Calculated properties

- Ti₃Te₂ [I4/mmm], 2D sheet, 3L: HSE06+D3(BJ) (remark: doubtful) work function φ 4.18 eV
- AuSnBi [F-43m], (110) surface, 12.1 Å film: vdW-DF3-opt2 work function φ 4.40 eV
- CaRhSb₂ [R3m], (11-20) facet, film 6.4 angstroms in thickness: mBEEF work function φ 3.95 eV
- MnNi₄Ge [C2/m], (100) facet, film 3.7 angstroms in thickness: r2SCAN work function φ 4.00 eV
- Sc₄CoPd₂Zn [R-3m], (10-10) facet, film 6.6 angstroms in thickness: mBEEF work function φ 3.43 eV
- MgTiAu4 [Cmmm], (010) surface, 17.2 Å film: MS-PBEl work function φ 4.86 eV
- Y3Au2Zn, (110) film, about 13 Å thick: LDA work function φ 3.61 eV
- Zr2TiZn3 [P4/mmm], (101) surface, 12.2 Å film: LDA work function φ 4.17 eV
- SmAgPb [P6₃mc], (10-10) facet, film 4.2 angstroms in thickness: PBEsol+SOC work function φ 3.93 eV
- Mo2Se3Te [Pm], sheet, 2 layers: LDA (remark: doubtful) work function φ 5.40 eV
- Sc₅RuAu₄ [P4/mmm], (101) facet, film 12.9 angstroms in thickness: SG4 work function φ 3.53 eV
- Nb₅Ni, (010) surface slab, approx. thickness: 13 Å, orientation: {110} (parent cubic basis), substitution: Ta for outermost Nb: optB88-vdW work function φ 4.38 eV
- ZrAsS [Immm], (100) facet, film 5.4 angstroms in thickness: PBEsol work function φ 3.65 eV
- Hf₅C₄N, (100) surface slab, slab thickness ca. 11 Å, Miller indices {310} referred to the underlying cubic lattice: r2SCAN work function φ 3.41 eV
- Mg₂Zn₃Al₂, (010) surface slab, film thickness ~10 Å, plane indexed on the ordered lattice, Hg replacing the outermost Mg atoms: r2SCAN work function φ 4.48 eV
- BaIr₈P₄ [I4/m], (110) facet, film 22.0 angstroms in thickness: r2SCAN work function φ 5.18 eV
- Cu₄MnSe₄ [I-42m], (001) facet, film 22.2 angstroms in thickness: HSE06 (remark: doubtful: this k-mesh is coarse for a metal) work function φ 4.73 eV
- W₂RuNi₂Si₄ [P3m1], (11-20) facet, film 3.9 angstroms in thickness: r2SCAN work function φ 4.67 eV
- Zn₂Al₃ [P-3m1], (10-10) facet, film 9.7 angstroms in thickness: rMS-RPBEl work function φ 4.00 eV
- MgAgSn [I4/mmm], (110) facet, film 6.8 angstroms in thickness: HSE06 work function φ 4.18 eV
- CoNi₂Cu₂ [P-3m1], (10-10) facet, film 8.6 angstroms in thickness: PBEsol work function φ 4.63 eV
- Rh2In2Sn [P-3m1], (10-10) surface, 11.5 Å film: LDA work function φ 4.74 eV
- TaRhCuGa [F-43m], (110) facet, film 4.3 angstroms in thickness: r2SCAN work function φ 4.38 eV
- LaPtGa₂Al [Imm2], (100) facet, film 12.8 angstroms in thickness: BEEF-vdW work function φ 4.16 eV
- SrCu₃Si₂ [P6₃/mmc], (10-10) facet, film 3.5 angstroms in thickness: optPBE-vdW (remark: doubtful) work function φ 3.70 eV
- SrPd4Bi2 [P42/mnm], (100) surface, 12.3 Å film: r2SCAN work function φ 3.35 eV
- marcasite-type CoSe₂, (010) facet, film 17.2 angstroms in thickness: r2SCAN work function φ 5.25 eV
- Y₂IrSi₂ [C2/m], (010) facet, film 8.3 angstroms in thickness: r²SCAN+SOC work function φ 3.86 eV
- LaAs₂ [P2₁/c], (010) facet, film 13.7 angstroms in thickness: rev-vdW-DF2 (remark: doubtful) work function φ 3.54 eV
- TaO₂ [P2₁/c], (001) facet, film 7.6 angstroms in thickness: SG4 work function φ 4.24 eV
- Hf₂NbCN₂ [I4mm], (110) facet, film 6.7 angstroms in thickness: r2SCAN work function φ 2.70 eV
- CaLa₂Cu₂O₆ [I4/mmm], (101) facet, film 7.4 angstroms in thickness: r²SCAN+D3(BJ) work function φ 4.25 eV